DFT results

According to rev-vdW-DF2, the reaction Ru(Me-amd)(CO)2* → Ru(Me-amd)(CO)* + CO* on Ru(10-15) (Me-amd: N,N'-dimethylacetamidinate) (remark: this method puts whole depositions too far uphill) has an energy change of the surface reaction, each species adsorbed on its own of -0.17 eV.
According to r2SCAN+rVV10, the reaction O-Mo(NMe2)3* + H2O → O-Mo(NMe2)2(OH)* + HNMe2 (co-reactant's ligand exchange; following O-H* + Mo(NMe2)4 → O-Mo(NMe2)3* + HNMe2; the grafted Mo is bonded to one O of the surface) on α-cristobalite SiO2(101) with 4.9 single silanols per nm² (1.63 nm² cell) (remark: not checked against measurements; a structure isn't fully relaxed) has a reaction energy for the lowest-energy site found, between separated reactants and separated products of -0.33 eV, a reaction energy to the adsorbed product state, referenced to the separated reactants, before desorption of -0.83 eV and a ΔE_des of the gaseous product of 0.92 eV.
According to rev-vdW-DF2, the reaction NbCp(CO)3* → Nb(CO)3* + (Cp)* on Si-terminated NbSi2(10-12) (remark: this method puts whole depositions too far uphill; the surface itself rearranges) has an energy change of the surface reaction, each species adsorbed on its own of 0.45 eV.
According to rev-vdW-DF2, the splitting of a C6 chain into CCCCC and a single carbon atom (all adsorbed) on the aluminum-terminated (110) face of Al3Ti (chain-C6: a chain of bare carbon atoms) (remark: not checked against measurements) has an energy change of the surface reaction, each species adsorbed on its own of 0.30 eV.
According to optB88-vdW//rev-vdW-DF2, the reaction Ti(N(CH3)2)2* → Ti(CH3NCH2)(N(CH3)2)* + H* on Al-terminated γ-TiAl(110) (remark: this method puts whole depositions too far uphill) has an energy change of the surface reaction, each species adsorbed on its own of -0.26 eV.
At the r2SCAN on r2SCAN+rVV10 geometries level, the reaction Si-F + HF → Si-F + HF of one molecule with one Si-F bond in FSG (SiOF) with 7 at.% F (modeled as Si36F8O68) (for one representative 1.58 Å bond, attacked Si with Si–F 1.58 Å and Si–O 1.60, 1.61 and 1.61 Å, leaving F bonded to 1 Si) (remark: the same calculation in r2SCAN+rVV10 missed its lab check on reaction energies; the glass is a bond-switching model; an exchange, so it measures only a rearrangement of the glass) shows a reaction energy ΔE (from the isolated molecule and bare glass, byproduct released as gas, negative if favorable) of 0.00 eV.
According to r2SCAN+rVV10//rev-vdW-DF2, the reaction PF* → F* + P* on Mo/N-terminated β-Mo2N(001) (remark: not checked against measurements) has an energy change of the surface reaction, each species adsorbed on its own of -1.37 eV.
According to rev-vdW-DF2//r2SCAN+rVV10, the reaction SiMe2(NMe2)2 → SiC6H18N2(H)* (in which the surface's O-H bond parts, with what it took from the surface in brackets; SiMe2(NMe2)2 = bis(dimethylamino)dimethylsilane) on amorphous MoO3 with 4.1 OH/nm² (model of the native oxide on Mo) (1.46 nm² supercell) (remark: not checked against measurements; one patch of a glass that a learned potential made) has a ΔEr for forming the adsorbed products from the non-interacting reactants of -1.62 eV.
According to r2SCAN+rVV10, the reaction ZnEt2 → ZnEt* + Et* (ZnEt2 = diethylzinc) at a full inhibitor layer of (dimethylamino)trimethylsilane (bound by SiMe3(NMe2) → SiC5H14N* + ½ H2; 2.0 per nm²) on clean (110) facet of Mo (1.54 nm² supercell) (remark: not checked against measurements; the inhibitors move aside, over an unknown barrier) has a ΔEr for forming the adsorbed products from the non-interacting reactants of -1.85 eV.
At the r2SCAN on r2SCAN+rVV10 geometries level, the reaction B-C + NH3 → B-NH2 + H-C of one molecule with one B-C bond in amorphous Si28B24N54C8H10 cell representing SiBCN with 8 at.% H (at one 1.64 Å bond picked for a low transition state and for a low product, with the attacked B bonded to 1 N and 2 C, and the leaving C to 2 B and 2 Si at angles of 91°, 117° and 121° to the bond) (remark: the same calculation in r2SCAN+rVV10 missed its lab check on reaction energies; the glass is a bond-switching model; this glass's gap and easiest reactions may be those of defects) shows a product-state energy with the free molecule plus empty glass as the zero of energy (negative = more stable) of -1.80 eV.
At the ωB97M-V//r2SCAN+rVV10 level, the reaction AcOH → C2H3O2* + H* (AcOH = acetic acid) on AlN(0001) with 75% of the surface Al atoms bearing NH2 and 25% bearing NH3 (1.00 nm² supercell) (remark: not checked against measurements; the polar slab has an unscreened field) shows a ΔEr for forming the adsorbed products from the non-interacting reactants of -0.75 eV.
According to RPBE//r2SCAN+rVV10, the reaction SiH2* → SiH* + H* (decomposition of an adsorbed fragment; the group's H moves to a surface Si atom that is bonded to its site) bridging neighbouring atoms of two dimers in one row (Si and Ge) on Si(001)-(2×1) with no spectator adsorbates around the reaction site (2.36 nm² surface cell) (remark: not checked against measurements; a state with two lone dangling bonds may have a lower, spin-polarized form) has a reaction energy of -0.02 eV.